First-principles data

Calculations on diffusion of tantalum-site tin via tantalum vacancies in α-Ta (path: the lowest for long-range travel) with PBEsol (remark: a rival form or path lies close; this method missed its lab check) yield a migration energy Em at ΔV/V0 = -1.5% (hydrostatic) of 0.991 eV, a migration energy Em at ΔV/V0 = +1.5% (hydrostatic) of 0.978 eV, an Em at -2% biaxial (110) in-plane strain, most favourable orientation of 0.917 eV, an Em at +2% biaxial (110) in-plane strain, most favourable orientation of 0.847 eV, an activation energy for migration in the most favorable orientation, uniaxially stressed along [100] to -1% strain of 0.977 eV and an activation energy for migration in the most favorable orientation, uniaxially stressed along [100] to +1% strain of 0.970 eV.
Calculations on diffusion of silicon-site germanium via silicon vacancies in 4H-SiC (P63mc) (path: the lowest for long-range travel within one plane, charge -2) with r2SCAN (remark: a rival form or path lies close; the pair may not be bound; the supercell may bias an open shell's anisotropy; not checked against measurements) yield a migration energy Em at ΔV/V0 = -1.5% (hydrostatic) of 3.066 eV, a migration energy Em at ΔV/V0 = +1.5% (hydrostatic) of 3.105 eV, an activation energy for migration under -2% biaxial strain in the (001) plane of 3.016 eV, an activation energy for migration under +2% biaxial strain in the (001) plane of 3.168 eV, an activation energy for migration in the most favorable orientation, uniaxially stressed along [100] to -1% strain of 2.919 eV and an activation energy for migration in the most favorable orientation, uniaxially stressed along [100] to +1% strain of 3.019 eV.
Calculations on manganese interstitial migration in Si (path: the lowest for long-range travel, charge +1) with r2SCAN (remark: this method missed its lab check) yield a migration energy Em at ΔV/V0 = -1.5% (hydrostatic) of 0.673 eV, a migration energy Em at ΔV/V0 = +1.5% (hydrostatic) of 0.553 eV, an Em at -2% biaxial (001) in-plane strain, most favourable orientation of 0.700 eV, an Em at +2% biaxial (001) in-plane strain, most favourable orientation of 0.519 eV, an activation energy for migration in the most favorable orientation, uniaxially stressed along [110] to -1% strain of 0.617 eV and an activation energy for migration in the most favorable orientation, uniaxially stressed along [110] to +1% strain of 0.571 eV.
Calculations on helium interstitial migration in monoclinic Ga2O3 (path: the lowest for long-range travel along one line, charge 0) with r2SCAN (remark: not checked against measurements) yield a migration energy Em at ΔV/V0 = -1.5% (hydrostatic) of 0.648 eV, a migration energy Em at ΔV/V0 = +1.5% (hydrostatic) of 0.574 eV, an activation energy for migration under -2% biaxial strain in the (001) plane of 0.698 eV, an activation energy for migration under +2% biaxial strain in the (001) plane of 0.530 eV, a migration energy at -1% strain under uniaxial stress along [100] of 0.627 eV and a migration energy at +1% strain under uniaxial stress along [100] of 0.590 eV.
Calculations on diffusion of oxygen-site fluorine via oxygen vacancies in corundum (Al2O3) (path: the lowest for long-range travel, charge +1) with r2SCAN (remark: a rival form or path lies close; a doubtful electronic state; not checked against measurements) yield a migration energy Em at ΔV/V0 = -1.5% (hydrostatic) of 4.614 eV, a migration energy Em at ΔV/V0 = +1.5% (hydrostatic) of 4.474 eV, an activation energy for migration under -2% biaxial strain in the (001) plane of 4.850 eV, an activation energy for migration under +2% biaxial strain in the (001) plane of 4.160 eV, an activation energy for migration in the most favorable orientation, uniaxially stressed along [100] to -1% strain of 4.593 eV and an activation energy for migration in the most favorable orientation, uniaxially stressed along [100] to +1% strain of 4.476 eV.
Calculations on nitrogen interstitial migration in monoclinic ZrO2 (P21/c) (path: the lowest for long-range travel within one plane, charge +3) with r2SCAN (remark: not checked against measurements) yield a migration energy Em at ΔV/V0 = -1.5% (hydrostatic) of 2.011 eV, a migration energy Em at ΔV/V0 = +1.5% (hydrostatic) of 1.851 eV, an activation energy for migration under -2% biaxial strain in the (001) plane of 1.972 eV, an activation energy for migration under +2% biaxial strain in the (001) plane of 1.690 eV, a migration energy at -1% strain under uniaxial stress along [100] of 1.942 eV and a migration energy at +1% strain under uniaxial stress along [100] of 1.900 eV.
Calculations on diffusion of magnesium-site sodium via magnesium vacancies in MgO (path: the lowest for long-range travel, charge -3) with r2SCAN (remark: the pair may not be bound; a rival form or path lies close; not checked against measurements) yield a migration energy Em at ΔV/V0 = -1.5% (hydrostatic) of 1.818 eV, a migration energy Em at ΔV/V0 = +1.5% (hydrostatic) of 1.699 eV, an Em at -2% biaxial (001) in-plane strain, most favourable orientation of 1.749 eV, an Em at +2% biaxial (001) in-plane strain, most favourable orientation of 1.495 eV, an activation energy for migration in the most favorable orientation, uniaxially stressed along [110] to -1% strain of 1.743 eV and an activation energy for migration in the most favorable orientation, uniaxially stressed along [110] to +1% strain of 1.612 eV.
Calculations on boron interstitial migration in cubic diamond (C) (path: the lowest for long-range travel, charge +1) with r2SCAN (remark: a rival form or path lies close; this method missed its lab check) yield a migration energy Em at ΔV/V0 = -1.5% (hydrostatic) of 0.718 eV, a migration energy Em at ΔV/V0 = +1.5% (hydrostatic) of 0.830 eV, an Em at -2% biaxial (001) in-plane strain, most favourable orientation of 1.017 eV, an Em at +2% biaxial (001) in-plane strain, most favourable orientation of 0.916 eV, an activation energy for migration in the most favorable orientation, uniaxially stressed along [110] to -1% strain of 0.718 eV and an activation energy for migration in the most favorable orientation, uniaxially stressed along [110] to +1% strain of 0.757 eV.